First-principles data

[r2SCAN+rVV10] chlorine trifluoride (ClF₃) in Imm2: calculated density = 2.43 g/cm3, decomposition energy ΔEd (compound minus competing phases) = 45 meV/atom, energy of cohesion = 1.68 eV per atom; vs experiment: ClF3 (solid, Pnma): density 2.53 g/cm³ (153 K)
[DD-r2SCANH with spin-orbit coupling] Rb₂Sr(O₂)₂ in Ibam: smallest vertical gap relative to the band gap Eg, both from DD-r2SCANH = 0.23 eV
[DFT (r2SCAN)] β-zirconium monosilicide in Cmcm: calculated density = 5.62 g/cm3, energy of cohesion = 6.16 eV per atom, density of states at the Fermi level = 0.244 per eV per atom; vs experiment: ZrSi (orthorhombic): density 5.66 g/cm³
[DFT-PBE] Y₄Cu₇Be₂Si₇ in P1: calculated density = 5.46 g/cm3, decomposition energy ΔEd (compound minus competing phases) = 24 meV/atom, energy of cohesion = 4.58 eV per atom, density of states at the Fermi level = 0.28 per eV per atom
[r2SCAN+rVV10] NaNbCl6 in R3: magnetic moment = 0.00 μ_B/atom
[r2SCAN+D4] MoO₂(HPO₄)·H₂O in P2₁/m: calculated density = 2.90 g/cm3, decomposition energy ΔEd (compound minus competing phases) = -5 meV/atom
[DFT-PBE] BaLa₂CoS₅ in I4/mcm: calculated density = 4.89 g/cm3, decomposition energy ΔEd (compound minus competing phases) = 54 meV/atom, energy of cohesion = 5.17 eV per atom
[HSEsol] GaAl2TeBr5 in Pm: calculated electronic band gap = 4.10 eV